Computed values

According to DFT-r2SCAN, a (10-10)-oriented surface of Hf6ZrTi2 (space group No. 191) (4.2 Å thick) has an average nearest-neighbor distance ⟨d_NN⟩ of 2.818 Å, a geometric slab thickness excluding atomic radii of 2.800 Å and a shortest interatomic distance of 2.507 Å.

According to DFT-PBEsol, a (110) thin film of Ba2Pt3 (t ≈ 7 Å, outermost Pt atoms replaced with Ni) has an average nearest-neighbor distance ⟨d_NN⟩ of 2.688 Å, a vertical distance between the top and bottom atoms of 6.428 Å and a distance from a substituted site to the nearest host atom in the film of 2.432 Å.

According to DFT-HSE06, a (111)-oriented surface of antifluorite Mg2C (18.8 Å thick) has an average nearest-neighbor distance ⟨d_NN⟩ of 2.343 Å, a geometric slab thickness excluding atomic radii of 17.21 Å and a shortest interatomic distance of 2.339 Å.

According to DFT-r2SCAN, a (100)-oriented surface of CaY3Zr2N6 (space group No. 12) (14.2 Å thick) has an average nearest-neighbor distance ⟨d_NN⟩ of 2.291 Å, a geometric slab thickness excluding atomic radii of 11.97 Å and a shortest interatomic distance of 2.054 Å.

According to DFT-r2SCAN, a (100)-oriented surface of ZrCoBC (space group No. 129) (8.4 Å thick) has an average nearest-neighbor distance ⟨d_NN⟩ of 1.823 Å, a geometric slab thickness excluding atomic radii of 6.845 Å and a shortest interatomic distance of 1.491 Å.

At the DFT-r2SCAN level, the (010) surface of Sc3Ir2Co (space group Cmmm) (20.1 Å film) shows an average nearest-neighbor distance ⟨d_NN⟩ of 2.723 Å, a geometric slab thickness excluding atomic radii of 18.13 Å and a shortest interatomic distance of 2.652 Å.

According to DFT-PBEsol, the (001) surface of MnP-type FeAs (space group Pnma) (11.8 Å film) (remark: not the ground state) has an average nearest-neighbor distance ⟨d_NN⟩ of 2.313 Å, a geometric slab thickness excluding atomic radii of 11.15 Å and a shortest interatomic distance of 2.261 Å.

According to DFT-r2SCAN, the (11-20) surface of ZrAuIn (space group P63/mmc) (4.8 Å film) has an average nearest-neighbor distance ⟨d_NN⟩ of 2.774 Å, a geometric slab thickness excluding atomic radii of 3.128 Å and a shortest interatomic distance of 2.634 Å.